First-principles data

K2Se5 (space group C2/m, monoclinic) / B1WC / calculated VBM–CBM gap: 1.6 eV
tetragonal TlS (space group I4/mcm, tetragonal) / HSE / calculated VBM–CBM gap: 1.3 eV [lab value: band gap 0.9 eV]
NbSn2Se4Te2 (space group P3m1, trigonal) / r2SCAN+D3(BJ) / density of states within about 0.2 eV of the Fermi energy: 0.391 states/eV per atom
Sr3Al3Si2NbO14 (space group P321, trigonal) / GGA-PBEsol (remark: doubtful) / electron effective mass: 2.24 m0